* Hf1 N4 Ti3 in P4/mmm, no. 123, +1.5% (100) biaxial strain: GFN1-xTB (tight binding) energy relative to the unstrained structure 6.056 meV/atom, average in-plane stress (σxx + σyy)/2 (tensile > 0) 5.836 GPa
* RbLiF2 in C2/c, +2% uniaxial strain along [100]: PET-MAD-S 1.6 (machine-learned potential) energy relative to the unstrained structure 1.099 meV/atom, uniaxial stress (+ tensile, − compressive) 1.117 GPa
* Hf1 Se8 Sn3, sheet, under an in-plane biaxial strain of -2%: PET-OMAD-S (machine-learned potential) energy relative to the unstrained structure 8.010 meV/atom, average in-plane stress σ2D (+ tensile, − compressive) -1.613 N/m
* Hf1 N2 Zr1 in P4/mmm, no. 123, (001) plane strained biaxially by +2.4%, remaining dimensions unchanged: MACE-MPA-0 (machine-learned potential) energy relative to the unstrained structure 24.74 meV/atom, average in-plane stress (σxx + σyy)/2 (tensile > 0) 12.85 GPa
* As1 Ga1 In1 P1 in P3m1, no. 156, +1% (11-20) biaxial strain: GGA-PBEsol energy relative to the unstrained structure 1.974 meV/atom, average in-plane stress (σxx + σyy)/2 (tensile > 0) 1.368 GPa
* marcasite-type OsP2, uniaxial strain ∥ [010]: +0.8%: CHGNet 0.3.0+D3(BJ) (machine-learned potential) energy relative to the unstrained structure 0.214 meV/atom, uniaxial stress (+ tensile, − compressive) 0.623 GPa
* Mg2 S1 Se3 Zn2 in P3m1, no. 156, -1% (0001) biaxial strain: GGA-PBEsol energy relative to the unstrained structure 1.664 meV/atom, average in-plane stress (σxx + σyy)/2 (tensile > 0) -1.078 GPa
* P2 Pd3 S8 in P-3m1, no. 164, -0.5% (0001) biaxial strain: PET-OMat-S+D3(BJ) (machine-learned potential) energy relative to the unstrained structure 0.100 meV/atom, average in-plane stress (σxx + σyy)/2 (tensile > 0) -0.151 GPa
* B2 Fe1 Ni1 in Pmc2_1, no. 26, uniaxial strain ∥ [010]: -1.6%: GGA-PBEsol energy relative to the unstrained structure 2.540 meV/atom, uniaxial stress (+ tensile, − compressive) -6.658 GPa
* Cr2Si in P-3m1, -0.8% biaxial strain in the (11-20) plane: PET-OMat-S (machine-learned potential) energy relative to the unstrained structure 1.345 meV/atom, average in-plane stress (σxx + σyy)/2 (tensile > 0) -2.313 GPa
* Fe1 Se4 Ta1, sheet, uniaxial strain εxx = +2.4%, x ∥ shortest lattice vector: PET-MAD-S 1.6 (machine-learned potential) energy relative to the unstrained structure 3.794 meV/atom, uniaxial stress (tension positive) 1.606 N/m
* strontiofluorite (SrF2), -2% (110) biaxial strain: PET-OMat-S (machine-learned potential) energy relative to the unstrained structure 4.892 meV/atom, average in-plane stress (σxx + σyy)/2 (tensile > 0) -2.389 GPa